First-principles data

Cs₂BrClF₄ (P2/m) was studied in hybrid DFT (HSE06) (remark: doubtful: it includes the strain energy of another functional's geometry), where its mixing enthalpy with respect to Pnnm CsClF₂ and Pnnm CsBrF₂ equals 0.597 meV per atom.